DFT results

FeH2P3O10 (P21/c) by r2SCAN+U → maximum sphere-projected spin moment 4.05 μ_B, altermagnetic stabilisation energy, min E_other − min EAM -1.4 meV per magnetic atom
LuMnPO (Pmc21) by r2SCAN meta-GGA → maximum sphere-projected spin moment 3.86 μ_B, altermagnetic stabilisation energy, min E_other − min EAM -31 meV per magnetic atom